Simulation summary

Ag7 Cu1 (space group R-3m, rhombohedral), biaxially strained by -2% in the (0001) plane by r2SCAN → a 2.827 angstrom, c 56.46 angstrom, density 10.44 g/cc, mean NN distance 2.776 angstrom, min. Cu–1NN distance 2.692 angstrom, maximum first-shell Cu–neighbour separation r_max 2.827 angstrom
ordered PbSnSe0.5Te1.5 (space group C2/m, monoclinic) by r2SCAN (remark: doubtful) → hole effective mass (harmonic mean over directions) 0.083 m0
trigonal BaSi2 (space group P-3m1), -2% uniaxial strain along [1-100] by HSE06 → electronic DOS in a window of about ±0.2 eV centered on the Fermi energy 0.205 states/eV per atom, mean magnitude of the group velocity on the Fermi surface 6.719 10⁵ m/s
Bi1 Ca2 Nb1 O6 (space group C2/m, monoclinic) by HSE06 → theoretical energy gap 2.9 eV